Computed values

We ran r2SCAN+rVV10//rev-vdW-DF2 on the reaction Ru(C6H6)* → Ru(cyclo[CCHCHCHCHCH])* + H* on Ru/Si-terminated CsCl-type RuSi(110) precovered with 14.4 Si per nm² (A = 0.97 nm²) (remark: this method puts whole depositions too far uphill; the surface itself rearranges) and found that its surface reaction energy ΔE, each adsorbate in its own cell is 0.31 eV.
We ran ωB97M-V//ωB97X-D3(BJ) on the reactant complex (RC) for the abstraction Ga(C₂H₅)₃(g) + Br(g) → Ga(CH₃CH)(C₂H₅)₂(g) + HBr(g) (doublet state) (remark: not checked against measurements) and found that its relative enthalpy at 298 K (vs. separated reactants) is -144.0 kJ mol⁻¹.
We ran r2SCAN-D4/SMD//B3LYP-D4 on the splitting of the Si–Si linkage of SiF₃-SiF₃ (a cluster representing silicon) by HF dissolved in water (plus 3 explicit H2O, etchant conc. 1 M, proceeding associatively) (remark: this method missed its lab check; in ωB97M-V/SMD it lies below a neighboring minimum, so is no barrier from that side) and found that its free energy of the third transition state (Si–O bond forming, hydrogen transfer) with respect to the isolated reactants at 25 °C is 10.5 kJ mol⁻¹.
When Pd_Sn in rutile SnO₂ (charge -1, spin 1/2, about C2h symmetry, nucleus: O with 1 Pd at 2.04 Å and 2 Sn at 2.05 Å, 2.04 Å from the atom with the most spin, mean of 2 alike) is calculated with HSE06, the a_iso(¹⁷O) is -20.8 MHz, the A_dip(¹⁷O) (A∥ = A_iso + 2A_dip) is -3.43 MHz, the e²qQ/h for ¹⁷O is 8.05 MHz, the η_Q is 0.27, the spin density integrated over the atom's Voronoi cell is 0.017 electrons and the s-projected spin magnetization within the atom's PAW sphere is 0.002 electrons.
We ran r2SCAN+rVV10 on the band of the N-C stretch of CH2 bonded to C and N (mixed with the C-C stretch of CH3 bonded to C; the lower in wavenumber of 2 such; one mode per cell) at the reacting site after the step Si-H* + Hf(NEt2)4 → Si-Hf(NEt2)3* + HNEt2 on Si(100)-(2×1):H with one H bonded to each Si of every dimer (simulation cell of 1.2 nm²) (remark: not checked against measurements; the product may have lower forms) and found that its IR intensity per cell with the field normal to the surface is 0.1 km/mol.
When the gas-phase protolysis ScHCl2 + H2 → ScH2Cl + HCl is calculated with collision-limit rate theory on PBE0-D3(BJ)//ωB97X-D3(BJ) (remark: the same calculation in ωB97M-V missed its lab check on rates; no saddle was found, and the real rate may be far lower), the log10 of an upper limit on the rate constant (cm³ molecule⁻¹ s⁻¹) at 100 °C in the high-pressure limit is -38.4, the log10 of an upper limit on the rate constant (cm³ molecule⁻¹ s⁻¹) at 200 °C in the high-pressure limit is -31.9, the log10 of an upper limit on the rate constant (cm³ molecule⁻¹ s⁻¹) at 300 °C in the high-pressure limit is -27.8 and the log10 of an upper limit on the rate constant (cm³ molecule⁻¹ s⁻¹) at 400 °C in the high-pressure limit is -24.8.
We ran HSE06 on r2SCAN+rVV10 geometries on the P21/c monoclinic phase of HfO₂ with Mg dopants at 3.12% of cation sites and charge-neutralizing O vacancies at 1.56% of sites (Hf₃₁MgO₆₃ SQS supercell, one configuration, matched to the polar phase's (001) plane at +2% biaxial strain, own lowest-energy orientation) (remark: not checked against measurements) and found that its highest occupied state relative to that of the polar Pca2_1 film (anion alignment) is 0.09 eV and its conduction-band offset relative to the polar Pca21 film (anion-aligned) is 0.35 eV.
We ran DD-r2SCAN on the In_Zn–V_O pair in zincite (ZnO) (spin magnetic moments of 0 and 1 μB in charge states +3 and +2, respectively, metastable in charge state +2) (remark: one charge is never the lowest (negative U); the pair isn't bound at some charges; such values missed their lab check) and found that its lattice relaxation energy in charge state +3, starting from the relaxed structure of charge state +2 is 1.52 eV.
We ran r2SCAN on P42/nmc tetragonal ZrO₂:(Y,Cl), Y on 3.12% of cation sites, Cl on 1.56% of anion sites (fully relaxed Zr₃₁YO₆₃Cl supercell, one special quasi-random structure) (remark: the same calculation in r2SCAN+rVV10 missed its lab check) and found that its relative energy with respect to the ferroelectric Pca2_1 phase is 35.1 meV per formula unit.
We ran r2SCAN on the N_O–N_O pair in tetragonal ZrSiO₄ [I4₁/amd, no. 141] (lowest formation energy configuration for each q) (remark: not checked against measurements) and found that its defect relaxation volume for q = 0 is 1.7 Å3, its strain derivative of the formation energy in charge state 0 under tensile biaxial strain in the (001) plane is 31 meV/%, its lowest slope of formation energy vs. tensile strain among defect orientations, uniaxial stress along [100], charge 0 is -13 meV/% and its highest slope of formation energy vs. tensile strain among defect orientations, uniaxial stress along [100], charge 0 is 42 meV/%.
We ran LAK on r2SCAN geometries on the 48 Zn atoms in a-Ga-Zn-O (cation ratio Ga:Zn = 1:2) (melt-quench model no. 7, without defects) (remark: such values missed their lab check; a learned potential made the glass) and found that its mean absolute ⁶⁷Zn quadrupolar coupling constant C_Q over all sites is 24.2 MHz and its mean zinc-67 quadrupolar coupling magnitude C_Q for the 45 atoms with 4 oxygen nearest neighbours is 23.2 MHz.
When an ordered monolayer of the sulfonic acid C10H5F17O3S (R-SO3H → RSO3* + ½ H2, R = 1H,1H,2H,2H-perfluorodecyl) on bare Mo(110) (3.58 molecules per nm², 1 per cell) is calculated with rev-vdW-DF2 (remark: not checked against measurements), the reaction energy per molecule relative to the uncoated surface and gas-phase molecules (negative = favorable) is -3.12 eV, the energy change per unit area on reaction of the gas with the uncoated surface (negative if energy is released) is -11.2 eV/nm² and the work function of the bare surface is 4.86 eV.
When the dissociation of adsorbed SiHCl₃ into adsorbed SiCl₃ and H on PF₃-precovered Co/Si-terminated CoSi(100) (4.3 PF₃/nm²) (A = 1.17 nm²) is calculated with RPBE//rev-vdW-DF2 (remark: it binds differently on the clean surface; the clean surface's value is doubtful), the transition-state destabilisation relative to the clean surface, both energies referenced to the gas (positive = less stable) is 1.48 eV.
We ran ωB97M-V//r2SCAN+rVV10 on hydroxylated monoclinic HfO₂(001) (7.6 bridging OH per nm²) with adsorbed SiF₄ (molecular adsorption, coverage 0.95 nm⁻²) (remark: not checked against measurements) and found that its adsorption energy (negative if bound) is -1.54 eV.
We ran r2SCAN on HSE06 geometries on P on Si's site next to a vacancy of O in HfSiO4 [I41/amd] (charge 0, spin 1/2, about Cs symmetry, nucleus: Hf with 7 O at 2.11 to 2.26 Å, with the most spin) (remark: this charge is never the stable one) and found that its spin density integrated over the atom's Voronoi cell is 0.346 electrons.
When Os_Si in beta-Si₃N₄ [P6₃/m, no. 176] (charge +1, spin 1/2, about Cs symmetry, nucleus: Si with 4 N at 1.73 to 1.75 Å, 3.26 Å from the atom with the most spin, mean of 2 alike) is calculated with PBEsol on HSE06 geometries (remark: the isotropic part lacks core polarization), the A_iso(²⁹Si) is -26.5 MHz and the silicon-29 dipolar hyperfine coupling constant (A∥ − A_iso)/2 is -2.14 MHz.
When an excess oxygen atom in a-W₃₉Si₂₃N₃₈ (in one cell, at the highest saddle of the easiest endless path, with nearby atoms Si 1.78, Si 1.89, W 2.44 Å away) is calculated with r2SCAN (remark: a learned potential made the glass), the partial charge on oxygen from Bader analysis is -1.52 e, the approximate V̄_O per atom is -4.3 Å3 and the maximum atomic displacement in the host (occurring for N) is 0.74 Å.
When a Zn atom (bonded to 4 O; 3.45 Å from the defect) at interstitial H (charge +1; as a hydroxyl; nearest metals Zn at 2.4 Å, In at 2.5 Å, Zn at 2.6 Å, Ga at 2.8 Å and Zn at 3.5 Å) in amorphous multicomponent oxide with In, Ga and Zn cations in a mole ratio of 1:3:2 is calculated with r2SCAN (remark: such values missed their lab check; a learned potential made the glass), the ⁶⁷Zn quadrupolar coupling constant C_Q is 12.8 MHz and the asymmetry parameter η of the electric field gradient tensor is 0.58.
We ran r2SCAN+rVV10 on rescaled rev-vdW-DF2 geometries on Ir in place of one Rh atom 2.3 Å below the Al/Rh-terminated RhAl(110) surface (remark: the same calculation in rev-vdW-DF2 missed its lab check on pure metals) and found that its Ir_Rh defect formation energy with chemical potentials from solid Ir and solid Rh is 0.24 eV.
When the reaction NiCp2* → Ni(Cp)* + (Cp)* on Ni/Si-terminated NiSi(111) precovered with 1.3 (Cp) per nm² (A = 1.54 nm²) is calculated with optB88-vdW//rev-vdW-DF2 (remark: the same calculation in rev-vdW-DF2 missed its lab check on clean surfaces' barriers; the saddle is mainly another motion than the bond's breaking; the clean surface's value is doubtful), the transition-state destabilisation relative to the clean surface, both energies referenced to the gas (positive = less stable) is -0.08 eV.
When an ordered monolayer of the phosphonic acid C7H9O3P (R-PO(OH)2 → RPO3H* + ½ H2, R = benzyl) on pristine Ir(111) (packing density 5.24 molecules/nm², 2 per supercell) is calculated with r2SCAN+rVV10 on rev-vdW-DF2 geometries (remark: not checked against measurements; a thicker slab probably binds a little more strongly), the reaction energy per molecule relative to the uncoated surface and gas-phase molecules (negative = favorable) is -1.62 eV.
When a bilayer of WSiGeN4 (N-Si-N-W-N-Ge-N from the bottom) on WSi2N4 with its upper layer shifted 1/6 of the cell's long diagonal from AbBcBbA AcCbCcA stacking (sites lettered from the bottom, anions in capitals, strained to a common lattice, AbBcBbA BaAcAaB is at 1/3) is calculated with r2SCAN+rVV10 (remark: not checked against measurements), the relative energy with respect to AbBcBbA BaAcAaB stacking is 57.05 meV per unit cell, the interlayer distance between facing atomic planes is 3.223 Å and the potential step (top vacuum minus bottom vacuum) is -553.4 mV.
When the aqueous oxidation of the Si-Si bond of SiH(NH2)2-SiH3 (a cluster model of silicon-rich nitride) by peracetic acid (microsolvated by 3 additional H2O, c(etchant) = 1 mol/L, oxidation in multiple steps) is calculated with PBE0-D3(BJ)/SMD//B3LYP-D4 (remark: this method missed its lab check; the change with temperature is unreliable), the lg(k/s⁻¹) per bond from Eyring theory at 80 °C and c(etchant) = 1 mol/L is 6.5.
When Sb_Zn in cubic ZnTe (total magnetic moment 1 μB for q = +2 and 0 μB for q = +1) is calculated with DD-r2SCAN (remark: such values missed their lab check), the vertical optical emission energy, conduction band to defect, charge +2 before capture is 2.10 eV, the vertical absorption energy for exciting an electron from the defect at charge +1 to the conduction band is 2.47 eV and the vertical photoionisation energy for hole release from charge state +2 is 0.39 eV.
We ran HSE06 on r2SCAN geometries on a Ga atom (neighbours O at 1.84, 1.85, 1.89 and 2.02 Å; nearest metal Zn at 2.78 Å; 2.25 Å from the defect) at an O vacancy with one H 4.1 Å away (charge 0; as H on metal; the missing O was bonded to 1 In and 2 Ga; the metals nearest to the vacant site are In at 1.7 Å, Ga at 2.3 Å, Zn at 2.3 Å, Zn at 3.8 Å and Ga at 3.8 Å) in InGaZnO₄ (amorphous, low density, 4.75 g/cm³) (remark: not checked against measurements; a learned potential made the glass; this method's Ga and In couplings were 30 to 70% too small in two measured radicals; the isotropic part lacks core polarization; this form is never the stable one in HSE06) and found that its isotropic component of the ⁶⁹Ga hyperfine coupling tensor is 36.9 MHz, its principal ⁶⁹Ga hyperfine coupling constant of smallest magnitude is 20.4 MHz, its ⁶⁹Ga HFC tensor principal value of intermediate magnitude is 22.4 MHz and its ⁶⁹Ga hyperfine principal value (largest in magnitude) is 67.7 MHz.
We ran transition-state theory on r2SCAN+rVV10 on the reaction Hf-O + H2 → Hf-H + H-O of one molecule with one Hf-O bond in La₂Hf₂O₇ in the amorphous state (at one 1.98 Å bond of the attacked HfO6 unit, selected for low transition-state energy, the leaving O bound to 1 Hf and 2 La at 106° and 128° from the bond) (remark: not checked against measurements; a learned potential made the glass; other bonds change too; may be several orders of magnitude too high; the search is unsure in glasses with a metal; rough, as the saddle's unstable mode wasn't resolved; the attacked bond doesn't fully break; the energy may include a settling of the glass; no tunnelling or back reaction) and found that its log10 of the reaction rate per bond in s⁻¹ at 25 °C, in equilibrium with the gas at 1 bar is -10.5.
We ran RPBE on interstitial N in Cu2Al3 [P-3m1] (having pushed one Cu off its site) (remark: not checked against measurements; a lower pair with a displaced host atom isn't counted) and found that its relative formation energy of N (most stable site = 0) under extreme Cu-rich conditions, at which a native defect forms at no energy cost is 0.00 eV, its relative formation energy of N (most stable site = 0) under extreme Al-rich conditions, at which a native defect forms at no energy cost is 0.26 eV and its formation energy relative to the most stable N site, at the midpoint of the chemical potential range is 0.10 eV.
When vacancy-mediated Fe diffusion in hexagonal Ti₂AlN [P6₃/mmc, no. 194] (substitutional on the Al site, paired with V_Al) is calculated with r2SCAN, the Bader charge of Fe in the lowest-energy configuration is -1.05 e, the μ(Fe) in the lowest-energy state is 2.84 μ_B, the ground-state relaxation volume is -1.3 Å3, the minimum Fe-Ti distance in the ground state is 2.81 Å and the minimum Fe-Al distance in the ground state is 2.92 Å.
When cubic SrO(111) [Fm3̄m, no. 225] (slab thickness 17.9 Å, surface cell 1×1, ions relaxed, plane spacing d = 1.49 Å at the cut, as-cut terminations Sr and O, Sr side, O atom at depth 1.42 Å (outermost atom at 0)) is calculated with r2SCAN (remark: may depend on the slab's thickness), the outward displacement from the ideal bulk position is 0.12 Å, the lateral displacement relative to the bulk-terminated position is 0.00 Å, the partial charge from Bader analysis is -1.55 e, the minimum O-Sr distance is 2.542 Å and the site-resolved magnetic moment is 0.02 μ_B.
When the reaction RhCl(PF3)2* → RhCl(PF3)* + PF3* on Rh(211) precovered with 7.9 O per nm² (1.78 nm² cell) is calculated with harmonic transition-state theory on rev-vdW-DF2 (remark: this method missed its lab check on clean surfaces' barriers; the barrier may be far too high, as the path may not begin at the reactant's lowest pose; the layer rearranges into a higher form than its reference, and a lower one may exist; may be too fast, as any rise to the separated fragments isn't counted), the decadic logarithm of the reactive sticking coefficient at 300 °C in the absence of blocking by the layer is 0.0.
We ran r2SCAN+rVV10 on a Si atom (bonded to 2 H and 2 N, and to 2 Cu of the surface) of intact adsorbed SiH2(NHtBu)2 on pristine Cu(111) (surface coverage 0.67 nm⁻²) and found that its minimum bond distance r_min(Si–H) is 1.63 Å, its largest bond length d(Si–H) is 1.64 Å, its minimum bond distance r_min(Si–N) is 1.71 Å, its largest bond length d(Si–N) is 1.78 Å, its r(Si_ads–Cu_surf) is 2.35 Å and its perpendicular height above the outermost heavy atom of the adsorbate-free substrate is 2.0 Å.
We ran r2SCAN on HSE06 geometries on the Mg_Ga–V_P pair in zincblende GaP [F4̄3m, no. 216] (charge +1, spin 1/2, about C3v symmetry, nucleus: P with 4 Ga at 2.36 Å, 5.77 Å from the atom with the most spin, mean of 6 alike) (remark: this charge is never the stable one) and found that its spin density integrated over the atom's Voronoi cell is 0.005 electrons.